Task: estimate the r2SCAN result for the C–vacancy pair in Si (silicon) (charge -2) (remark: such values missed their lab check; the ground state's spin is unsure; one k-point can split like atoms by about 0.3 eV; the frozen core may make Si's shifts 10 to 20% too large).
Answer: initial-state Si 2p core-level binding energy shift relative to the pristine crystal for an atom 5.1 Å from the defect center -0.62 eV